First-principles data

HSE06 ΔSCF on r2SCAN geometries gives a Ga atom (neighbours O at 1.83, 1.84, 1.85 and 1.90 Å; nearest metal Zn at 2.73 Å; 3.41 Å from the defect) at interstitial H (charge +1; as a hydroxyl; nearest metals Zn at 2.5 Å, Zn at 2.5 Å, Zn at 2.6 Å, Zn at 2.8 Å and Zn at 2.9 Å) in amorphous Ga-Zn oxide (Ga:Zn = 1:5) (remark: not checked against measurements; a learned potential made the glass; includes a lasting rearrangement of the glass; without the cell's charged background, about 0.2 eV higher per unit of positive charge) a Ga 2p core-level binding energy shift relative to the Ga average in the defect-free film of 0.57 eV.